DFT results

[optPBE-vdW] BiKSr, film with its surfaces parallel to the (101̄0) planes, ≈10-Å-thick layer: WF = 3.7 eV
[rVV10] MoPdSe₆Zr (space group Cm), Vac_Se⁰ (site 1 of 6), simulation box of 27 atoms: electronic DOS in a window of about ±0.4 eV centered on the Fermi energy = 0.344 states/eV per atom
[HSE06] Bi₂SnZn (space group I4̄2d), Sc_Sn, sublattice concentration 1/8: electronic DOS in a window of about ±0.4 eV centered on the Fermi energy = 0.187 states/eV per atom
[r²SCAN] Hg₂S₃SeZn₂ (space group Pm), Vac_S⁰ (site 2 of 3), 32-atom supercell, referenced to the pure elements: E_form = 2.2 eV
[r²SCAN] HfMnRhGe (space group F-43m): volume per atom = 14 Å³ per atom
[HSE06] Co₉Cu₂Ir₁₅Ru₁₀ (space group P31m), closely spaced dopants: electronic DOS in a window of about ±0.4 eV centered on the Fermi energy = 0.677 states/eV per atom, degree of spin polarisation around EF = -1.43 %, net spin magnetic moment per cell = 21.74 μ_B, maximum spin magnetic moment on a single atom = 2.259 μ_B
[r²SCAN] CoF₆Tl (space group R3̄), Pb_Tl, sublattice concentration 1/4 (remark: doubtful: the run may have ended in a false, metastable or unconverged electronic or spin state): electronic DOS in a window of about ±0.4 eV centered on the Fermi energy = 0.223 states/eV per atom, degree of spin polarisation around EF = -99.98 %, maximum spin magnetic moment on a single atom = 3.080 μ_B
[PBEsol] MnNiSn4 (space group I422): volume per atom = 19 Å³ per atom
[PBEsol] AsGeMgP (space group I2₁2₁2₁) (remark: doubtful): average high-frequency dielectric constant = 10.84, mean long-wavelength refractive index = 3.292
[r²SCAN] Mg2IrSi2 (space group P4/mbm), (100) surface, 15.5 Å film: electronic DOS in a window of about ±0.2 eV centered on the Fermi energy = 0.360 states/eV per atom
[GFN1-xTB (tight binding)] Nb2Pt2S6TeSe (space group Cm) (remark: doubtful: it relaxed to a cell whose proportions differ from the given one's by over 8%): volume per atom = 17 Å³ per atom
[r2SCAN+SOC] In7As5Sb2 (space group Cm), neutral In vacancy (site 4 of 7), 42-atom cell, from the pure elements (remark: doubtful: it includes the strain energy of another functional's geometry): E_form = 2.4 eV
[r²SCAN] Au₂BaO₂ (space group I4₁/amd), Hᵢ⁰, simulation box of 30 atoms: calculated maximum bandgap in the neighbourhood of the Fermi energy = 0.805 eV, calculated electronic gap between occupied and empty levels = 0.219 eV
[r2SCAN+rVV10] (101̄0) In₃Mg₃NiRh₂ surface (space group P6̄2m), 6.5 Å slab: WF = 4.2 eV
[PBEsol] Ba6Mg6As5PH6 (space group P31m): average electron effective mass = 0.29 m_0
[r²SCAN] Al₃InMg₂Te₈ (space group Pm): hole conductivity effective mass (directional harmonic mean) = 0.515 m_0, MgAl₂Te₄–MgIn₂Te₄ mixing energy (Ama2 endmembers as reference) = 5.478 meV/atom